Bi3ScSe6 [P21/m, monoclinic], (010) surface plane, 8.0 Å film; HSE06; calculated band gap: 1.49 eV